formula, symmetry, system, method, remark, result, measured
trigonal KV2Br6, P-31m, opposite spins on successive (0001) layers, PBEsol, -, total magnetic moment per atom 0.00 μB per atom, -
orthorhombic KCNTe, Pbcm, -, PBEsol, doubtful, b 6.856 Å; mean first-shell distance ⟨R⟩ for the Te site 2.023 Å, -
BaNaBiS3, P21/m, on the lattice of BaAgBiS3, HSE06, -, calculated smallest valence-to-conduction band gap at the same k-point 2.262 eV, -
tetragonal In4GeP2Te, I-42m, -, HSE06, -, calculated smallest valence-to-conduction band gap at the same k-point 0.579 eV; harmonic mean of the directional hole effective masses 0.110 m0, -
Mg2SnHg2S5, R3m, -, HSE06, doubtful: it includes the strain energy of another functional's geometry, enthalpy of formation -0.66 eV/atom, -
rhombohedral NbPt, R-3m, -, r2SCAN, -, transverse sound velocity vt of the polycrystalline aggregate 2.331 km s⁻¹; ΘD (elastic) 307.1 K, -
rhombohedral Sn5S2Se2Te, R3m, P = 1 GPa, r2SCAN, doubtful: the cell's symmetry or starting geometry may have kept it from a lower structure, volume per atom 26.6 Å³/atom, -
orthorhombic Ru4Co2PtNi, Amm2, -, PBEsol, -, bulk modulus B 288 GPa, -
rhombohedral CaFeAs2O6, R3, -, LDA, -, maximum atom-resolved spin moment 3.826 Bohr magnetons, -
C18H4Br4N4S4, P-1, at 2 GPa, HSE06+D3, -, a 6.121 Å; b 7.543 Å; c-axis length 10.29 Å; D_calc 2.663 g/cm3; avg. NN distance rNN 1.382 Å; mean first-shell distance ⟨R⟩ for the Br site 1.867 Å, -
triclinic C12H12N2Te2, P-1, -, r2SCAN0, -, calculated bandgap energy 3.00 eV, -
tetragonal TaV2Mo3, I4/mmm, -, PET-MAD-S 1.6 (machine-learned potential), -, bulk modulus B 173 GPa, -
orthorhombic GaAlS3, Cmc21, -, PET-OMAD-S+D3(BJ) (machine-learned potential), -, volume per atom 18.5 Å³/atom, -
orthorhombic magnesium sesquicarbide, Pnnm, P = 3 GPa, r2SCAN, -, photon energy at which the absorption coefficient reaches 10 μm⁻¹ 3.309 eV; reflectance (589 nm) 20.55 %; refractive index at 589 nm 2.658; absorption index k at 589 nm 0.000; refractive index at 193 nm 1.197; absorption index k at 193 nm 0.940, -
trigonal Be4Zn2Se5Te, P3m1, ε_biax = -0.5% in the (0001) plane, PBEsol0, -, calculated bandgap energy 3.47 eV, -
Pd3IrGe4, C2/m, -, PBEsol, -, bulk modulus B 151 GPa, -
rhombohedral AlB3Sb4, R3m, -, LDA, doubtful: it includes the strain energy of another functional's geometry, enthalpy of formation 0.36 eV/atom, -
γ-Cu3Sn, -, -, PBEsol, -, enthalpy of formation 0.04 eV/atom, "Cu3Sn (orthorhombic Cu3Ti type, Pmmn): formation enthalpy = -32.8 kJ/mol, or -0.085 eV/atom"
monoclinic C2H4N4, P21/c, -, rVV10, -, enthalpy of formation -0.08 eV/atom, -
tetragonal Fe4TiSi3, P4/mmm, ε_biax = -1% in the (001) plane, PBEsol, -, volume per atom 10.5 Å³/atom, -
trigonal gallium dibromide, P-3m1, -, r2SCAN, -, average DOS within approximately ±0.2 eV of the Fermi level 0.738 states/eV per atom; mean magnitude of the group velocity on the Fermi surface 3.074 10⁵ m/s, -
monoclinic Fe2Pt3Pd2, C2/m, uud spin arrangement, HSE06, -, calculated bandgap energy 0.00 eV, -
trigonal ZrSnPtSe6, P3m1, ε_biax = +1% in the (0001) plane, HSE06+D3, -, calculated bandgap energy 0.54 eV, -
9R-barium germanate, -, -, SevenNet-0 (machine-learned potential), -, volume per atom 13.7 Å³/atom, -